DFT results

1. an isolated pair of neutral S and Zn atoms, lowest electronic state found, relative to the separate atoms: scalar-relativistic LDA (remark: not checked against measurements) interaction energy at a separation of 0.5 Å 925.9 eV, interaction energy at a separation of 0.6 Å 516.1 eV, interaction energy at a separation of 0.7 Å 284.8 eV, interaction energy at a separation of 0.8 Å 163.8 eV, interaction energy at a separation of 0.9 Å 98.67 eV, interaction energy at a separation of 1 Å 61.49 eV
2. a 3-atom Sn cluster on bare β-Mo2N(001), lowest flat-lying form: GGA-PBEsol shortest Sn-Sn bond length in the cluster 3.09 Å, shortest bond length to surface N 2.37 Å, cluster net charge from Bader analysis -0.03 e, total Hirshfeld spin moment of the cluster 0.0 μB, binding energy of the cluster to the surface, relative to the free cluster in the same frozen geometry (positive if bound) 8.29 eV
3. ZrN [Fm-3m], Ag-for-Zr substitution (Ag_{Zr}), element-rich limits at μ_i = μ_i(pure element) or where a vacancy formation energy reaches zero, other compounds neglected: optB86b-vdW on r2SCAN geometries (remark: not checked against measurements) solution energy of Ag under Zr-rich conditions, relative to bulk Ag 4.74 eV, solution energy of Ag under N-rich conditions, relative to bulk Ag 1.92 eV
4. Si4O5N2 on Si(001), N atom (bonded to 4 Si at 1.78 to 1.89 Å; 1.9 Å from the defect's centre; 0.5 Å into the amorphous Si4O5N2 from the interface) at a Si dangling bond (backed by two N and one O) (charge +1; 1.4 Å into the amorphous Si4O5N2 from the interface) in a stack: r2SCAN ΔSCF on HSE06 geometries (remark: atoms' shifts narrowly missed their lab check; one small model of the interface) ΔE_B(N 1s) relative to the same atom in the defect-free system 1.93 eV
5. near-interfacial V_O defect containing 2 added F atoms, a-HfO2 on a-InGaZnO4, 6.3 angstroms inside the InGaZnO4 (amorphous) from interface 1: HSE (remark: one site in one model; a nearby site is lower; a lower state of another sort isn't counted; a lower structure may be missing; not checked against measurements) energy gained by binding 2 separate interstitial F atoms from 5.0 Å into a-InGaZnO4 (positive if bound), E_F at the top of the a-InGaZnO4 valence band 2.43 eV, BE (positive if bound) vs. 2 separate interstitial F 5.0 Å into a-InGaZnO4, E_F at the a-InGaZnO4 gap centre 2.43 eV
6. surface reaction MoO2Br2_ads → MoO2Br_ads + Br_ads on Mo(110) with 10.7 × 10¹⁴ cm⁻² of preadsorbed H, supercell area of 1.12 nm²: harmonic transition-state theory on RPBE//rev-vdW-DF2 (remark: it may split as it lands; the layer rearranges into a higher form than its reference, and a lower one may exist; may be too fast, as any rise to the separated fragments isn't counted) decadic logarithm of the forward rate coefficient in s⁻¹ at 200 °C 11.2, decadic logarithm of the forward rate coefficient in s⁻¹ at 300 °C 11.5, decadic logarithm of the forward rate coefficient in s⁻¹ at 400 °C 11.7
7. amorphous In-Ga-Zn oxide (In:Ga:Zn = 4:1:1), O atom (bonded to 3 In; 2.87 Å from the defect) at an O vacancy (charge +2; the missing O was bonded to 3 In and 1 Zn; nearest metals In at 2.3 Å, In at 2.4 Å, In at 2.4 Å, Zn at 2.7 Å and Ga at 3.6 Å): r²SCAN (remark: not checked against measurements; a learned potential made the glass; includes a lasting rearrangement of the glass; without the cell's charged background, about 0.2 eV higher per unit of positive charge; with the core hole its sign may differ) O 1s binding energy shift without final-state effects, relative to the O average in the defect-free film -0.45 eV, O 1s binding energy shift without final-state effects, relative to the same atom in the absence of the defect 0.22 eV
8. cyclo-[CH(SiI2)CHCHCHCH] on Si-terminated Mo3Si(110): optB88-vdW//rev-vdW-DF2 (remark: the same calculation in rev-vdW-DF2 missed its lab check) formation energy ΔE_f with respect to gaseous HI, SiH4, CH4 and H2 1.92 eV
9. La/Al co-doped SrTiO3 perovskite (1 La replacing Sr and 1 Al replacing Ti per 4 f.u.), lowest-energy arrangement identified, (001) epitaxial film, biaxial misfit strain +3%, P1, a_pc ≤ b_pc: DFT-LDA (remark: not checked against measurements; for one orientation of the dopants; the cell is polar, so this may be a frozen ferroelectric's response; omits the quantum motion that keeps real SrTiO3 non-polar; includes local shifts around the defects) ionic polarization P_ion (nominal charges) 14.0 μC cm⁻²
10. first transition state in the aqueous cleavage of the Si-N bond of SiH(NH2)2-NHSiH3 (a cluster model of hydrogen-rich nitride or polysilazane) by HF with H3O⁺, 3 further explicit waters, etchant at 1 mol/L, its parts already together, associative path; at this point: Si-F forms and 4 H transfers: B3LYP-D4/C-PCM Si-N bond distance (bond to the leaving group) 1.706 Å, magnitude of the imaginary wavenumber 158 cm^-1, Si···F distance for the bond being formed 2.357 Å, angle between the incoming and leaving groups at the reaction center 84 °
11. gaseous AsOCl3⁺, doublet, cation of: trichlorooxoarsenic: ωB97X-D3(BJ) zero-point vibrational energy 0.197 eV, ω_min (harmonic) 109 cm^-1, highest harmonic vibrational frequency 769 cm^-1
12. o-phase Hf0.5Zr0.5O2(100) on an amorphous SiO2 layer, Zr atom (bonded to 7 O at 2.02 to 2.33 Å; 1.0 Å into the orthorhombic Hf0.5Zr0.5O2 from the interface) in a stack: HSE (remark: one small model of the interface; the alloy is an ordered stand-in) ground-state Zr partial charge from intrinsic atomic orbitals 1.66 e
13. amorphous In-Ga-Zn oxide (In:Ga:Zn = 2:1:1), In atom (bonded to 6 O; 3.95 Å from the defect) at an O vacancy holding one H (charge +1; as H on metal; the missing O was bonded to 1 In, 1 Ga and 1 Zn; nearest metals Zn at 1.7 Å, In at 2.1 Å, Ga at 2.5 Å, Ga at 3.0 Å and Zn at 3.6 Å): LAK on r2SCAN geometries (remark: such values missed their lab check, which had only other elements; a learned potential made the glass; includes a lasting rearrangement of the glass) nuclear quadrupole interaction constant C_Q(¹¹⁵In) -148 MHz
14. cyclo[CCH(O)CH2CH2CCHCH2CH](ads) → CCHCH2CHCCH2CH2CHO(ads) on Ir(111): RPBE//rev-vdW-DF2 (remark: not checked against measurements) reaction energy with each species adsorbed separately -0.07 eV
15. Si0.5Ge0.5(100)-(2×1) with one H per dimer atom, etch step (*Si)GeF3 + HF(g) → *SiH + GeF4(g) (HF breaking the last Ge-Si back bond; once the site has reacted with 2 HF), site with one Ge atom initially bonded to three F (1.72, 1.74, 1.74 Å) and one Si (2.39 Å), 1.22 nm² surface cell: ωB97M-V//r2SCAN+rVV10 with a CCSD(T) cluster correction (remark: not checked against measurements; one random arrangement of the alloy) adsorption energy of the unreacted molecule (negative = exothermic) -0.35 eV, E_rxn, isolated reactants to isolated products 0.19 eV, E(adsorbed products) − E(separated reactants) -0.14 eV, E_des(product) 0.33 eV
16. perovskite BaTiO3, (001) film at -2% biaxial strain, space group P4mm: GGA-PBEsol (remark: not checked against measurements) energy of the strained cell relative to the stress-free cell 21.7 meV per formula unit, ⟨σ_∥⟩ (tension positive) -3.5 GPa
17. bare Pt(111) slab, one impact of a neutral 6.8 eV Xe atom, projectile launched 45° from the normal, aimed to miss one top-layer platinum atom by 1.61 Å and another by 1.20 Å, 0 K substrate: r2SCAN molecular dynamics (remark: one trajectory, not a mean) maximum xenon penetration past the outermost surface atom (negative if short of it) -1.85 Å, projectile–Pt d_min over the whole run 2.31 Å, max. recoil KE of any Pt slab atom 0.56 eV
18. one Na atom on suspended single-layer 1H-MoS2 with a vacancy cluster of one Mo plus its six nearest-neighbour S atoms: RPBE on r2SCAN+rVV10 geometries (remark: the same calculation in r2SCAN+rVV10 missed its lab check; the empty opening is metastable) adsorption energy at the most stable site, relative to the isolated atom (positive = bound) 2.71 eV, saddle-point energy for permeation relative to the free atom -2.16 eV, energy at the most stable site relative to an adatom on the pristine sheet -1.84 eV, energy relative to an adatom on the pristine sheet at the transition state for passing through -1.29 eV
19. the reaction SiH3SiH2SiH2* → SiH2SiH2* + SiH3* on PtSi(011): non-spin-polarized r2SCAN+rVV10//rev-vdW-DF2 in VASP (remark: the same calculation in rev-vdW-DF2 missed its lab check; these minima needn't be the lowest) forward activation energy from the local minimum immediately preceding the transition state 0.479 eV, reverse activation barrier from the local minimum immediately after the transition state 1.278 eV
20. non-crystalline In–Ga–Zn oxide with [In]:[Ga]:[Zn] = 1:3:2, In atom (neighbours O at 2.05, 2.05, 2.11, 2.24 and 2.35 Å; nearest metal Zn at 3.17 Å), quenched structure 4, no defects: r²SCAN (remark: not checked against measurements; a learned potential made the glass) In 1s binding energy shift without final-state effects, relative to the In average in the defect-free film 0.07 eV
21. missing O atom near the interface of amorphous Al2O3 with amorphous InGaZn4O7, site with 2 Al and 1 In neighbors in amorphous Al2O3, 1.3 Å away from interface 2, electron chemical potential at the a-InGaZn4O7 VBM, with respect to O2 molecules: r²SCAN (remark: one site in one model; includes a wider rearrangement of the stack; not checked against measurements) defect formation energy in charge state 0 5.18 eV
22. Al0.67Sc0.33N with 16.7% cation-site La doping in the layered-hexagonal (h-BN-type) phase, layers held planar, epitaxial constraint: wurtzite-phase (0001), biaxial strain 0%, single quasirandom configuration, Al24Sc16La8N48: HSE06 on r2SCAN+rVV10 geometries (remark: not checked against measurements) ΔE_v (E_v minus that of the wurtzite film, anion-referenced) 0.50 eV, conduction-band edge referenced to that of the wurtzite film, with anion-site alignment -0.58 eV
23. the gas-phase dissociative electron attachment e⁻ + InMeBr → InMe + Br⁻: B2GP-PLYP-D3(BJ)//ωB97X-D3(BJ) (remark: not checked against measurements) thermochemical threshold at 0 K -0.99 eV
24. fragmentation of a free CrI molecule into Cr⁺ + I⁻ by inelastic electron scattering: ωB97M-V//ωB97X-D3(BJ) (remark: not checked against measurements) thermochemical threshold at 0 K 6.48 eV
25. gas-phase dissociation Ge(OH)(dmap)⁺ → Ge(OH)⁺ + dmap, dmap: 1-dimethylamino-2-propoxo: ωB97M-V//ωB97X-D3(BJ) (remark: not checked against measurements) 0 K dissociation energy 3.60 eV
26. 4H-SiC [P63mc], P on Si's site next to a vacancy of C, 4H polytype, charge +1, on the C site with 4 Si at 1.88 to 1.90 Å and the Si site with 4 C at 1.89 to 1.90 Å: r²SCAN (remark: the vacancy's electrons may be shared out unevenly) average Bader charge of 3 C atoms 2.4 Å from the defect center -2.47 e, average Bader charge of 3 Si atoms 2.4 Å from the defect center 2.16 e, average Bader charge of 6 C atoms 3.2 Å from the defect center -2.68 e, average Bader charge of 3 Si atoms 3.2 Å from the defect center 2.72 e
27. bare MgO(100), reaction Mg* + Hacac(g) → Mg(acac)* + H* (on O) at a top Mg atom (originally bonded to 5 O), 1.41 nm² cell: rev-vdW-DF2//r2SCAN+rVV10 (remark: not checked against measurements) reaction energy of the ligand's uptake -1.14 eV
28. bond scission of adsorbed CH3NC(CH2)NCH2 that gives CH3NCCH2* and CH2N* on the Si-terminated (111) surface of NiSi2: harmonic transition-state theory on optB88-vdW//rev-vdW-DF2 (remark: the same calculation in rev-vdW-DF2 missed its lab check on barriers) decadic logarithm of the forward rate coefficient in s⁻¹ at 200 °C 4.2, decadic logarithm of the forward rate coefficient in s⁻¹ at 300 °C 6.0, decadic logarithm of the forward rate coefficient in s⁻¹ at 400 °C 7.2, log10 of the site-normalized backward rate constant in s⁻¹ at unit coverages, 300 °C 6.8
29. slab model of the orthorhombic Pca21 Hf0.5Zr0.5O2 (100) surface (free-standing, 8 cation layers), c as the polar axis, Hf layers alternating with Zr layers, each surface carrying 2 adsorbed H2O per 26 Å²: one-shot HSE06 on r2SCAN+rVV10 orbitals and geometries (remark: not checked against measurements; sensitive to the arrangement of H) change in ionization potential relative to the bare film (from the bulk VBM, averaged over both surfaces) -1.65 eV
30. Mo(CO)6 adsorbed on the clean W(110) surface, molecular adsorption, coverage 0.88 nm⁻²: rev-vdW-DF2 (remark: at best metastable, as a reacted form is lower in r2SCAN+rVV10) shortest bond from adsorbate C to surface W 2.13 Å
31. shorted capacitor of (0001)-oriented wurtzite-type AlN with (001)-oriented, VO2-terminated SrVO3 electrodes, film thickness 8 cation planes, cubic perovskite SrVO3 electrodes strained to the film, sharp interfaces, single domain: r2SCAN+rVV10 (remark: not checked against measurements; an electrode reconstructed; sensitive to spin) dielectric displacement at the film centre 126.5 μC cm⁻²
32. fcc Cu, Sb on a lattice site (Sb_{Cu}): GGA-PBEsol (remark: this method missed its lab check) principal value of the isotropic elastic dipole tensor, P (positive = expansive) 11.6 eV